Computed values

| Compound | System | Theory | Remark | Result |
|---|---|---|---|---|
| reaction of the F⁻ anion with SiHF2–GeH3 (model compound for SiGe) that cleaves the Si–Ge linkage in water | 3 further explicit waters, etchant at 1 mol/L, associative path | LC-ωPBE-D3(BJ)/SMD//B3LYP-D4 | this method missed its lab check; no saddle was found, so a constrained structure stands in for it; in ωB97M-V/SMD it lies below a neighboring minimum, so is no barrier from that side | relative Gibbs energy of TS1 (Si-F formation, 25 °C, separated reactants taken as zero) 28.8 kJ/mol |
| aqueous cleavage of the Ge-O bond of GeH2(GeH3)-OH (a cluster model of germanium) by HF2⁻ | 3 further explicit waters, etchant at 1 mol/L, associative path | ωB97M-V/SMD//B3LYP-D4 | this method missed its lab check; no saddle was found, so a constrained structure stands in for it | Gibbs free energy difference ΔG at 25 °C of transition state 1 (Ge-F formation accompanied by H transfer) with respect to the sum of the isolated reactants 54.8 kJ/mol; Gibbs free energy of TS2 (Ge–O bond cleavage) relative to the separated reactants at 25 °C 27.3 kJ/mol |
| Ge-Ge bond oxidation by HO2⁻ in water (Ge cluster model GeHF2-GeH3) | 3 further explicit waters, etchant at 1 mol/L, multistep oxidation | ωB97M-V/C-PCM//B3LYP-D4 | this method missed its lab check; no saddle was found, so a constrained structure stands in for it; in ωB97M-V/SMD it lies below a neighboring minimum, so is no barrier from that side | relative Gibbs energy of TS1 (Ge-O formation, 25 °C, separated reactants taken as zero) 23.5 kJ/mol |
| Si–Ge bond oxidation by aqueous HO2⁻ in the Si(OSiH3)(GeH3)2-GeH3 cluster model of native-oxide-covered SiGe | 3 further explicit waters, etchant at 1 mol/L, multistep oxidation | PBE0-D3(BJ)/SMD//B3LYP-D4 | this method missed its lab check; no saddle was found, so a constrained structure stands in for it; in ωB97M-V/SMD it lies below a neighboring minimum, so is no barrier from that side | relative Gibbs energy of TS1 (Si-O formation, 25 °C, separated reactants taken as zero) 28.7 kJ/mol |
| the aqueous cleavage of the Si-Si bond of SiH2(OH)-SiH3 (a cluster model of silicon) by HF | 3 further explicit waters, etchant at 1 mol/L, associative path | LC-ωPBE-D3(BJ)/SMD//B3LYP-D4 | this method missed its lab check; in ωB97M-V/SMD it lies below a neighboring minimum, so is no barrier from that side | Gibbs energy change at 25 °C on going from the separated reactants to transition state 1 (Si-F formation accompanied by 2 H transfers) 53.3 kJ/mol; Gibbs energy ΔG of transition state 3 (involving 3 hydrogen transfers) at 25 °C referenced to the reactants at infinite separation 88.5 kJ/mol |
| the aqueous oxidation of the Si-H bond of Si(SiH3)(OH)2-H (a cluster model of silicon) by H2O2 | 3 further explicit waters, etchant at 1 mol/L, multistep oxidation | ωB97M-V/C-PCM//B3LYP-D4 | this method missed its lab check; in ωB97M-V/SMD it lies below a neighboring minimum, so is no barrier from that side | Gibbs free energy difference ΔG at 25 °C of transition state 1 (Si-O formation accompanied by H transfer) with respect to the sum of the isolated reactants 68.9 kJ/mol |
| Si–Ge bond oxidation in Si(OH)3-GeH3 (SiGe cluster model) by aqueous H2O2 | 3 further explicit waters, etchant at 1 mol/L, multistep oxidation | LC-ωPBE-D3(BJ)/SMD//B3LYP-D4 | this method missed its lab check; in ωB97M-V/SMD it lies below a neighboring minimum, so is no barrier from that side | Gibbs free energy difference ΔG at 25 °C of transition state 1 (Si-O formation accompanied by H transfer) with respect to the sum of the isolated reactants 70.5 kJ/mol |
| cleavage of the Si–Si bond in the Si cluster model Si(SiH3)F2-SiH3 by aqueous H2F3⁻ | 3 further explicit waters, etchant at 1 mol/L, associative path | PBE0-D3(BJ)/SMD//B3LYP-D4 | this method missed its lab check; no saddle was found, so a constrained structure stands in for it | Gibbs free energy difference ΔG at 25 °C of transition state 1 (Si-F formation accompanied by H transfer) with respect to the sum of the isolated reactants 32.9 kJ/mol; G_rel of the second TS (Si–Si bond rupture, 25 °C, zero at the isolated reactants) 72.1 kJ/mol |
| Si(SiH3)3-F + OH⁻ (Si-F cleavage in water, cluster model of halogen-etched Si) | 6 further explicit waters, etchant at 1 mol/L, associative path | PBE0-D3(BJ)/SMD//B3LYP-D4 | this method missed its lab check; in ωB97M-V/SMD it lies below a neighboring minimum, so is no barrier from that side | Gibbs free energy difference ΔG at 25 °C of transition state 1 (Si-O formation accompanied by H transfer) with respect to the sum of the isolated reactants 15.6 kJ/mol |
| Si–Ge bond oxidation by peracetic acid in water (SiH2(OH)–Ge(GeH3)3 cluster model of SiGe) | 3 further explicit waters, etchant at 1 mol/L, multistep oxidation | ωB97M-V/SMD//B3LYP-D4 | this method missed its lab check; in ωB97M-V/SMD it lies below a neighboring minimum, so is no barrier from that side | Gibbs free energy difference ΔG at 25 °C of transition state 1 (Si-O formation accompanied by H transfer) with respect to the sum of the isolated reactants 62.9 kJ/mol; Gibbs free energy of TS2 (2 H transfers) relative to the separated reactants at 25 °C 57.8 kJ/mol |
| the aqueous cleavage of the Si-Ge bond of Si(OSiH3)2(GeH3)-GeH3 (a cluster model of SiGe under its native oxide) by F⁻ | 3 further explicit waters, etchant at 1 mol/L, associative path | ωB97M-V/SMD//B3LYP-D4 | this method missed its lab check; in ωB97M-V/SMD it lies below a neighboring minimum, so is no barrier from that side | relative Gibbs energy of TS1 (Si-F formation, 25 °C, separated reactants taken as zero) 31.5 kJ/mol; free energy of the Si–O bond-forming transition state TS3 relative to the isolated reactants at 25 °C 33.1 kJ/mol; Gibbs free energy of the fourth transition state (H transfer) relative to the separated reactants at 25 °C 32.5 kJ/mol |
| Si-O bond breaking in silicon oxynitride (modeled by the cluster Si(NH2)2(OH)-OSiH3) by H2O with assistance from H3PO4 in aqueous solution | 3 further explicit waters, etchant at 1 mol/L, associative path | r²SCAN-D4/SMD//B3LYP-D4 | this method missed its lab check; the vibrations don't confirm a saddle | Gibbs free energy difference ΔG at 25 °C of transition state 1 (Si-O formation accompanied by H transfer) with respect to the sum of the isolated reactants 0.5 kJ/mol |